{"formula": "Cs₂Rh₂Se₃S", "sg": "Cm", "xc": "r2SCAN+SOC", "remark": "doubtful: it includes the strain energy of another functional's geometry", "energy relative to the composition-weighted average of CsRhSe₂ and CsRhS₂ in their R-3m forms [meV per atom]": 6.790}